HSE06 on r²SCAN+rVV10 geometries predicts that a free-standing (110) film of 12 cation layers cut from anatase (I41/amd) TiO2 (with 1 H2O taken up on each face per 25 Å² cell) (remark: not checked against measurements; sensitive to the arrangement of H; the k-mesh can miss a band edge) has a mean electron affinity χ of the two faces, referenced to the bulk conduction band minimum of 5.02 eV.
r²SCAN ΔSCF on r²SCAN+rVV10 geometries gives an S atom (bonded to H and C, and to Ni of the surface) of intact adsorbed MeSH on clean NiSi(010) (Pnma setting, b the shortest axis) (areal coverage of 0.89 per square nanometer) (remark: its lab check passed, but had no case like this; the thin slab distorts; the surface is metastable, as it has a lower form; at best metastable, as a reacted form is lower) a S 2p3/2 core-electron binding energy (CEBE) from EF on a scale anchored to one measured line of 163.89 eV.
RPBE predicts that Cu at the coincidence interface of Al(111) with Ti-terminated TiN(111) (one solute atom per 0.90 nm², matched at 13:12 surface cells, rotated by 16.1°, TiN strained by -1.7% and -1.7%) (remark: not checked against measurements; an idealized interface, with no sites tried inside the TiN) has a ΔE_seg for the most stable segregation site, bulk Al substitutional reference (negative = attractive) of -0.13 eV.
ωB97M-V//ωB97X-D3(BJ) gives the gas-phase dissociation WOCl4(NCMe)⁺ → WCl4(NCMe) + O⁺ (NCMe: acetonitrile) (remark: not checked against measurements) an energy of dissociation at 0 K of 9.76 eV.
ωB97M-V/SMD//B3LYP-D4 predicts that the second intermediate in the aqueous cleavage of the Si-C bond of Si(OH)3-C≡CH (a cluster model of a low-k film, as made or after a plasma) by HF2⁻ (3 further explicit waters, etchant at 1 mol/L, associative path; at this point: with the bond broken and a new group on the center) has an IAO net charge q(Si) of the central atom of 1.98 e, a q_IAO(leaving C) of -0.52 e and a Wiberg bond order of the new Si–F bond of 0.60.
RPA@PBEsol//r²SCAN+rVV10 predicts that MoF₆ adsorbed on hydroxylated monoclinic HfO₂(1̄11), with 2.3 terminal OH, 2.3 bridging OH and 2.3 H₂O per nm² (intact molecule, surface coverage 0.76 nm^-2) (remark: not checked against measurements; a bond of the surface opens) has an E_ads (negative for stable adsorption) of -2.28 eV.
HSE06 on r²SCAN geometries gives the perfect screw dislocation on the (0001) basal plane of InN in No. 186 (Burgers vector 1/3⟨11-20⟩, line along ⟨11-20⟩, core structure: glide set, reconstructed with a double period, dipole array with cores 17 Å apart) (remark: this method missed its lab check) a highest occupied electronic state referenced to the bulk valence band edge (bulk Eg = 0.68 eV) of 0.62 eV and a LUMO energy above the bulk valence-band edge, with a bulk bandgap of 0.68 eV of 1.01 eV.
r²SCAN+rVV10 predicts that the etch step (*O)3SiH + HF(g) + H2O(g) → (*O)3SiF + H2(g) + H2O(g) (HF replacing H, with H2O as the proton's relay) on α-cristobalite SiO₂(101) slab terminated by 4.9 single Si–OH groups per nm² of surface (A_cell = 1.63 nm²) (remark: not checked against measurements) has an energy of co-adsorption of both molecules prior to reaction (exothermic negative) of -1.37 eV, an energy of reaction for infinitely separated reactants and products of -1.50 eV, an energy of reaction from infinitely separated reactants to surface-bound products prior to desorption of -2.27 eV and an energy change on desorption of both gaseous product molecules of 0.77 eV.
HSE06 + Boltzmann transport with a constant mean free path gives Cu3AsSe4 in I-42m (r2SCAN structure) (remark: not checked against measurements; its Fermi surface is small, so slight doping could change this greatly) a transverse orbital magnetoresistance Δρ/ρ at Bλ = 100 T nm (averaged over three axes) of 5.9 %, a transverse orbital magnetoresistance Δρ/ρ at Bλ = 1000 T nm (averaged over three axes) of 220 %, an ordinary (orbital) longitudinal magnetoresistance averaged over three axes at a field–mean-free-path product of 100 T nm of 3.4 % and an ordinary (orbital) longitudinal magnetoresistance averaged over three axes at a field–mean-free-path product of 1000 T nm of 25 %.
r2SCAN gives an O atom (neighbours Zn at 1.87 Å (which has 4 O), Zn at 1.97 Å (4 O), In at 2.03 Å (5 O); 3.18 Å from the defect) at an O vacancy (charge +2; the missing O was bonded to 2 In and 2 Zn; nearest metals In at 2.0 Å, In at 2.2 Å, Zn at 2.7 Å, Zn at 3.2 Å and Zn at 3.7 Å) in amorphous In-Ga-Zn-O (In:Ga:Zn = 1:3:2) (remark: not checked against measurements; a learned potential made the glass; without the cell's charged background, about 0.2 eV higher per unit of positive charge; with the core hole its sign may differ) an O 1s binding energy shift in the initial-state approximation, relative to the O mean in the pristine film of -0.44 eV and an O 1s binding energy shift without final-state effects, relative to the same atom in the absence of the defect of -0.53 eV.
harmonic transition-state theory on optB88-vdW//rev-vdW-DF2 gives NH₂NH* → NH₂* + NH* on Rh(211) (remark: the same calculation in rev-vdW-DF2 missed its lab check on barriers) a log10 kf(200 °C) in s⁻¹ of 8.4, a log10 kf(300 °C) in s⁻¹ of 9.3, a log10 kf(400 °C) in s⁻¹ of 10.0 and a log₁₀(k_−1/s⁻¹), reverse step, per site with θ = 1 for each reacting adsorbate, T = 300 °C of -5.4.
RPBE gives interstitial O at the coincidence interface of Al-terminated θ-CuAl2(001) with Ti(0001) (one solute atom per 1.08 nm², with Ti strained 0.1% and -3.6% to fit a 3:15 surface-cell match at 15° rotation) (remark: the same calculation in r2SCAN missed its lab check; an idealized interface, with no sites tried inside the Ti; the partner has distorted; the interface was relaxed in a higher electronic state; the fracture surfaces are metastable; the conductor would break within itself first) a Rice-Wang change in cleavage work per impurity atom (negative when embrittling), impurity left on the Ti side of the cleaved interface of -1.17 eV.
r²SCAN+rVV10 gives indium-doped wurtzite AlN (41.7% of cation sites) (no applied stress, one SQS realization with cell contents Al₂₈In₂₀N₄₈, uniformly poled (one domain)) (remark: not checked against measurements) an e33 of 1.29 C/m², an e31 of -0.60 C/m², an e15 of -0.40 C/m² and a piezoelectric stress constant e31,f of a clamped thin film of -1.02 C/m².
HSE06 on r²SCAN geometries gives a Ga atom (bonded to 4 O at 1.80 to 1.89 Å) in amorphous In-Ga-Zn-O (In:Ga:Zn = 2:1:1) (melt-quench model no. 4, without defects) (remark: such values missed their lab check; a learned potential made the glass) a ⁷¹Ga C_Q of -19.8 MHz.
r²SCAN with a full core hole predicts that an O atom (neighbours Zn at 1.89 Å (which has 3 O), Zn at 1.97 Å (4 O), Zn at 2.04 Å (4 O), Zn at 2.12 Å (4 O); 3.14 Å from the defect) at an O vacancy (charge +2; the missing O was bonded to 1 In and 3 Zn; nearest metals Zn at 2.2 Å, Zn at 2.6 Å, In at 2.7 Å, Zn at 2.7 Å and Zn at 3.3 Å) in amorphous In-Ga-Zn oxide (In:Ga:Zn = 3:1:1) (1 eV broadening, energy scale calibrated to ZnO's measured peak) (remark: such values missed their lab check; a learned potential made the glass) has a leading-edge position of the O K-edge XAS at σ_abs = 0.25 Mb of 532.13 eV, a center of gravity of the O K-edge absorption from 528 to 548 eV of 538.43 eV and an E_peak of the O K-edge absorption (single peak) of 535.1 eV.
PW6B95-D3(BJ)//ωB97X-D3(BJ) predicts that the gas-phase reaction MoOF4 + Si(NH2)4 → MoO(NHSi(NH2)3)F3 + HF (second reactant: a molecular model of an amino group; surface modeled: silicon nitride) (remark: not checked against measurements; part of the path wasn't followed, so the barrier may be higher) has an activation enthalpy at 298 K relative to the separated reactants on the singlet surface of 19.3 kJ/mol.